Computed values

one Sc atom on free-standing pristine monolayer GaSe, at the transition state for passing through by r²SCAN+rVV10 -> distortion energy of the sheet 2.94 eV